NZr3 (P6_322, No. 182), (11-22) slab
functional: r2SCAN meta-GGA
surface energy: 2.09 J/m²

Cs2HgSnTe4 (I-42m, No. 121), (100) slab
functional: r²SCAN+rVV10
surface energy: 0.28 J/m²

KWO3 (Pm-3m), (110) surface
functional: r2SCAN meta-GGA
surface energy: 1.41 J/m²

AgNiPd3Se4 (P2_1, No. 4), (100) slab, no spin
functional: r2SCAN meta-GGA
surface energy: 0.72 J/m²

Bi5IO7 (Ibca, No. 73), (001) slab
functional: r²SCAN+D4
surface energy: 0.26 J/m²

Sb2As2Se3 (R-3m), (10-14) surface
functional: r²SCAN+D4
surface energy: 0.39 J/m²

CsMgCl3·6H2O (C2/c), (112) surface
functional: r2SCAN meta-GGA
surface energy: 0.24 J/m²

BaBi3Pd5 (Cmcm, No. 63), (011) slab
functional: r2SCAN meta-GGA
surface energy: 0.70 J/m²

Au3Os5Ta24 (P4/mmm, No. 123), (103) slab
functional: r2SCAN meta-GGA
surface energy: 2.74 J/m²

low-cristobalite aluminium orthophosphate, (110) slab
functional: r2SCAN meta-GGA
surface energy: 0.93 J/m²

Ga4MnPd (I4/mmm, No. 139), (100) slab
functional: r2SCAN meta-GGA
surface energy: 0.96 J/m²

NaCl-type cobalt monohydride, (311) slab
functional: r2SCAN meta-GGA
surface energy: 1.69 J/m²

GeRaTe4Tl2 (I-42m, No. 121), (110) slab
functional: r2SCAN meta-GGA
remark: may be polar
surface energy: 0.34 J/m²

AlBe3Mn12Nb8 (P2/m, No. 10), (010) slab
functional: r2SCAN meta-GGA
surface energy: 2.19 J/m²

As4BiCd4Tl (P2/m, No. 10), (001) slab
functional: r2SCAN meta-GGA
surface energy: 0.34 J/m²

Mn2RhPd2 (Cmmm), (131) surface
functional: r2SCAN meta-GGA
surface energy: 1.85 J/m²